According to DFT (r2SCAN), Ba2 O6 Sb1 Tl1 (space group I4/m) has a formation energy of -2.1 eV/atom.